When a nearest-neighbor As_Si–Al_Si pair in quartz (SiO2) (P3221) (charge +1, spin 1/2, about C1 symmetry, nucleus: O with 2 Si at 1.59 to 1.63 Å, 2.58 Å from the atom with the most spin) is calculated with r2SCAN on HSE06 geometries (remark: HSE06, which gave the structure, may spread the hole too far; in a test radical the isotropic part was over 25% off the all-electron value), the ¹⁷O Fermi contact term is -7.10 MHz and the electron–nuclear dipolar coupling constant T for ¹⁷O (A∥ = A_iso + 2T) is -14.2 MHz. We ran LAK on r2SCAN geometries on a Ga atom (bonded to 5 O; 3.65 Å from the defect) at an O vacancy (charge +2; the missing O was bonded to 1 In, 2 Ga and 1 Zn; nearest metals Ga at 2.1 Å, In at 2.2 Å, Ga at 2.3 Å, Zn at 2.4 Å and Ga at 3.6 Å) in a-InGaZnO4 (cooling rate 270 K/ps) (remark: such values missed their lab check; a learned potential made the glass) and found that its ⁷¹Ga C_Q is -13.1 MHz.